Simulation summary

Formula & Symmetry & Case & Functional & Remark & Result \\
\hline
InTlF$_6$ & R$\bar{3}$ & constrained to the InRhF$_6$ lattice & HSE06 & doubtful & hole effective mass (harmonic mean over directions) 1.875 mₑ \\
MgB$_2$O$_4$ & I4/m & - & PBEsol & doubtful & hole effective mass (harmonic mean over directions) 4.788 mₑ \\
LiCoC$_2$O$_6$ & R$\bar{3}$ & - & HSE06 & doubtful & hole effective mass (harmonic mean over directions) 2.110 mₑ \\
Cu$_2$CaGeTe$_4$ & I$\bar{4}$ & - & r2SCAN & doubtful: the gap is so narrow that the bands may be inverted & hole effective mass (harmonic mean over directions) 0.178 mₑ \\
SiO$_2$ & P2$_1$ & +4.5% [100]/[010] shear strain & PBEsol & - & hole effective mass (harmonic mean over directions) 2.319 mₑ; strain energy 2.239 meV per atom; σ$_{shear}$ 1.032 GPa \\
C$_4$H$_{10}$Se & P2$_1$ & under 2 GPa pressure & optB88-vdW & - & hole effective mass (harmonic mean over directions) 4.373 mₑ \\
C$_{10}$H$_6$S$_2$ & P$\bar{1}$ & - & rVV10 & - & hole effective mass (harmonic mean over directions) 3.204 mₑ \\
CdHfN2 & P3m1 & - & LDA & - & hole effective mass (harmonic mean over directions) 0.372 mₑ; Voigt–Reuss–Hill shear modulus 64.45 GPa; polycrystalline Young's modulus (Hill) 174.1 GPa; C11 344.4 GPa; C12 121.4 GPa \\